DFT-PBEsol gives the (110) surface of YPd2Sn (Fm-3m) (7.1 Å film) a WF of 3.7 eV.
DFT-PBEsol gives Au at the Ru position in MnRu2As (No. 225) (on 1 of 16 sublattice sites) a D(E) averaged from about 0.4 eV below to about 0.4 eV above EF of 0.677 states/eV per atom, a DOS spin polarization near EF of 51.19 %, a total spin magnetic moment of the cell of 30.16 μB and a maximum atom-resolved spin moment of 3.424 μB.
DFT (LDA) gives a film, in (001) orientation, of Cr2TeO6 (roughly 9 Å in thickness, outermost O sites occupied by S) a magnetic moment per atom of 0.4 μB/atom.
vdW-DF-C09 predicts that S at the Sb position in ordered CaAuP0.5Sb0.5 (No. 156) (on 1 of 9 sublattice sites) (remark: doubtful: it includes the strain energy of another functional's geometry) has a substitution energy of -0.7 eV.
LDA+U gives the (110) face of chalcopyrite copper gallium diselenide (7.9 Å thick film) a calculated energy band gap of 1.4 eV. Measurements on bulk CuGaSe2 (I-42d) find a band gap of 1.68 eV (bulk).
DFT-PBEsol gives Hf2CN (No. 25) a D(E) averaged from about 0.4 eV below to about 0.4 eV above EF of 0.205 states/eV per atom.
rVV10 gives S at the Se position (3-fold site) in BiSb5Se2Te7 (No. 156) (on 1 of 6 sublattice sites) a substitution energy of -0.1 eV.
DFT-r2SCAN gives the (100) face of Ba2AuSe (No. 59) (9.1 Å thick film) a surface energy γ of 0.6 J/m².
DFT-HSE06 predicts that Co at the Pt position in TaPt (No. 129) (on 1 of 16 sublattice sites) (remark: doubtful: it includes the strain energy of another functional's geometry) has a substitution energy of 2.1 eV.
r2SCAN+D3(BJ)-ATM+SOC predicts that a neutral Cu vacancy in SrCuGe (P-6m2) (24-atom cell) has a D(E) averaged from about 0.4 eV below to about 0.4 eV above EF of 0.552 states/eV per atom.
MACE-MPA-0 (machine-learned potential) predicts that Mg2ZrTiO6 (P21/c) has a bulk elastic modulus of 169 GPa.
DFT-r2SCAN gives Hg at the Zn position in CaAu2AgZn2 (No. 164) (on 1 of 12 sublattice sites) a D(E) averaged from about 0.4 eV below to about 0.4 eV above EF of 0.346 states/eV per atom.
DFT-HSE06 gives Se at the Cd position in cadmium stannate (No. 55) (on 1 of 8 sublattice sites) a calculated widest gap in the density of states around EF of 1.458 eV and a calculated gap between the highest occupied and lowest unoccupied levels of 0.629 eV.
DFT (LDA) predicts that Ca at the In position (site 1 of 2) in c-indium(III) oxide (on 1 of 16 sublattice sites) has a calculated widest gap in the density of states around EF of 1.242 eV and a calculated gap between the highest occupied and lowest unoccupied levels of 0.000 eV. Measurements on undoped In2O3 (cubic, Ia-3) find a band gap of 2.8 eV (direct).
HSE06+D3 predicts that a nanosheet of ordered Zr0.75Ti0.25S2 (No. 166) (3-layer stack) has a mean NN distance of 2.484 Å, a thickness between the outermost atoms of 15.23 Å and an average layer spacing d_avg of 6.153 Å.
SOGGA gives Mn2Fe (No. 12) a calculated energy band gap of 0.0 eV.
N12 gives the (110) face of MnRuCoSn (No. 216) (6.4 Å thick film) (remark: doubtful: it includes the strain energy of another functional's geometry) a surface energy γ of 2.0 J/m².
optB88-vdW predicts that Nb at the Ge position in thortveitite-type scandium pyrogermanate (on 1 of 6 sublattice sites) (remark: doubtful: it includes the strain energy of another functional's geometry) has a substitution energy of -2.5 eV.
DFT-HSE06 predicts that CaAg2GeF8 (No. 65) has a calculated energy band gap of 3.8 eV.
DFT-r2SCAN gives a neutral C vacancy (4-fold site) in WSiC2 (R3m) (28-atom cell, from the pure elements) a ΔEf of 0.2 eV.
mBEEF gives a neutral vacancy on the Te sublattice (site 2 of 3) in Y6GaTe5 (No. 12) (relative to the pure elements, supercell of 36 atoms) (remark: doubtful: it includes the strain energy of another functional's geometry) a ΔEf of 3.8 eV.
AFQMC predicts that ordered Sn0.5Si0.25Ge0.25N (No. 8) has an E_coh per atom of 4.650 eV/atom.
DFT-r2SCAN predicts that the (001) face of YPt4Ge (No. 51) (13.7 Å thick film) has a WF of 3.8 eV.
DFT-HSE06 predicts that a neutral vacancy on the W sublattice in V3W (No. 225) (32 atoms per supercell) has a D(E) averaged from about 0.4 eV below to about 0.4 eV above EF of 1.045 states/eV per atom.